First-principles data

We ran DD-r2SCAN on Hf on Al's site next to interstitial H in α-Al2O3 (space group R-3c) (in its lowest form at each charge) (remark: not checked against measurements) and found that its relaxation volume in charge state 0 is 12.7 Å³, its slope of the defect formation energy versus biaxial strain in the (001) plane (tensile positive) for charge state 0 is -460 meV/% and its strain derivative of the defect formation energy under uniaxial tension along [100], charge state 0 is -162 meV/%.
When Se_O in ZnO (in its lowest form at each charge) is calculated with HSEsol (remark: not checked against measurements), the relaxation volume in charge state 0 is 15.2 Å³, the slope of the defect formation energy versus biaxial strain in the (001) plane (tensile positive) for charge state 0 is -143 meV/% and the strain derivative of the defect formation energy under uniaxial tension along [100], charge state 0 is -39 meV/%.